When the (110) surface of Zr2CoNiSb2 (I-42d) (4.3 Å film) is calculated with PBEsol, the work function φ is 3.91 eV. We ran HISS on a (010) slab of monoclinic Sr2PdAg (P2_1/m) (6.9 Å slab) and found that its work function φ is 2.86 eV. We ran PBEsol on a (10-10) slab of trigonal NiAuIn2 (P-3m1) (14.4 Å slab) and found that its work function φ is 4.03 eV. We ran HSE06 on a (100) slab of tetragonal SrCa2Pd2 (P4/mbm) (11.8 Å slab) and found that its work function φ is 2.95 eV. When a (11-20) slab of trigonal TiTaW (P3m1) (9.0 Å slab) is calculated with vdW-DF, the work function φ is 4.20 eV. We ran vdW-DF3-opt1 on a film, in (111) orientation, of K2TcCl6 (thickness of about 11 Å, with substitution of the outermost K by Rb) and found that its work function φ is 5.25 eV. We ran HISS+SOC on the (100) surface of In5P3Sb2 (C2) (4.8 Å film) (remark: doubtful) and found that its work function φ is 4.18 eV. We ran r2SCAN+D3(BJ)+SOC on the (110) surface of V5Sb4 (I4/m) (13.8 Å film) and found that its work function φ is 4.42 eV.